Computed values

lone Cu adatom on an Al-doped Cu(111) surface (1/4 of top-layer sites substituted) / r2SCAN+rVV10 (remark: the added element's arrangement is assumed) / distance to the nearest Cu atom (at its lowest site): 2.35 Å / height above the clean surface's outermost atom (at its lowest site): 1.68 Å / Bader charge (at its lowest site): 0.05 e / magnitude of its Hirshfeld spin moment (at its lowest site): 0.00 μB